DFT results

## rubidium hexafluorogermanate (space group P-3m1)
r2SCAN meta-GGA results
theoretical min. direct gap: 7.25 eV

## HgPtSc2Sn2 (space group R3m)
HSE06 hybrid DFT results
theoretical min. direct gap: 1.34 eV
crystallographic density D_x: 8.77 g cm⁻³
energy relative to competing phases: -55 meV/atom

## beryllium carbonate (space group R3)
r2SCAN0 results
theoretical min. direct gap: 8.43 eV
crystallographic density D_x: 2.03 g cm⁻³

## ordered In0.8Ga0.2P (space group P2_1)
HSE06 hybrid DFT results
theoretical min. direct gap: 1.64 eV
measured: In0.8Ga0.2P (alloy, F-43m): band gap = 1.54 eV (single crystal, 300 K, direct, absorption)

## rhodium oxyhydroxide (space group Pmn2_1)
r2SCAN meta-GGA results
theoretical min. direct gap: 1.68 eV

## BiLuO2Se (space group Cmcm)
HSE06+D3 results
theoretical min. direct gap: 2.90 eV
crystallographic density D_x: 9.82 g cm⁻³

## LiAcSiO4 (space group I-4)
HSE06 hybrid DFT results
theoretical min. direct gap: 6.65 eV
crystallographic density D_x: 5.86 g cm⁻³
energy relative to competing phases: 12 meV/atom

## KSb2 (space group C2/m)
HSEsol results
theoretical min. direct gap: 1.03 eV
crystallographic density D_x: 4.54 g cm⁻³
energy relative to competing phases: -9 meV/atom

## Ba3O16Pb3V4 (space group R3)
r2SCAN meta-GGA results
theoretical min. direct gap: 3.62 eV

## Rb3V3O8 (space group P-3m1)
HSE06 hybrid DFT results
theoretical min. direct gap: 2.79 eV

## CaLiSb (space group F-43m)
HSE06 hybrid DFT results
theoretical min. direct gap: 2.68 eV

## Cl3I3KTa (space group R3m)
HSE06 hybrid DFT results
theoretical min. direct gap: 1.95 eV

## rock-salt CsF (space group Fm-3m)
r2SCAN meta-GGA results
theoretical min. direct gap: 6.23 eV

## Li2O3V (space group C2/m)
r2SCAN+U results
theoretical min. direct gap: 1.51 eV

## (POCl3)(Cl2) (space group P21/m)
r2SCAN+D4 results
theoretical min. direct gap: 3.34 eV

## cubic rubidium sulphide
HSE06 hybrid DFT results
theoretical min. direct gap: 3.27 eV
crystallographic density D_x: 2.86 g cm⁻³
energy relative to competing phases: -420 meV/atom
measured: density = 2.912 g/cm³ (C1)